First-principles data

compound  symmetry  case  functional  result
InGaPAs  No. 25  +0.75% biaxial strain in the (001) plane  MACE-MPA-0+D3(BJ) (machine-learned potential)  min. optical phonon freq. at Γ (imag. as negative) 69.59 1/cm
Zn5HgTe6  No. 156  -  Stillinger-Weber (force field)  min. optical phonon freq. at Γ (imag. as negative) 23.77 1/cm
NaGaSeTe  No. 160  -  PBE+D3(BJ)  min. optical phonon freq. at Γ (imag. as negative) -52.41 1/cm
α-tin(II) oxide  No. 129  -  PBE+D3  min. optical phonon freq. at Γ (imag. as negative) 103.0 1/cm
NaGa4  No. 139  +0.5% uniaxial strain along [001]  PET-OMat-S (machine-learned potential)  min. optical phonon freq. at Γ (imag. as negative) 55.69 1/cm
GaAl2As3  No. 44  at 6 GPa  GGA-PBEsol  min. optical phonon freq. at Γ (imag. as negative) 72.35 1/cm; mean high-frequency relative permittivity 10.16; n_∞ (orientational average) 3.187
MoSSe  -  2D sheet  MACE-MPA-0 (machine-learned potential)  min. optical phonon freq. at Γ (imag. as negative) 103.1 1/cm
LaGaSc2O6  No. 146  -  MACE-MPA-0+D3(BJ) (machine-learned potential)  min. optical phonon freq. at Γ (imag. as negative) 119.3 1/cm